[r²SCAN+rVV10] ilmenite-type SrTiO3, stress-free, space group R-3 (remark: not checked against measurements; the ilmenite-type cell's phonons weren't tested): mean Sr–X distance (X = bonded atom) = 2.493 Å, Sr-site ECoN = 5.9, mean Ti–X distance (X = bonded atom) = 1.957 Å, Ti-site ECoN = 5.5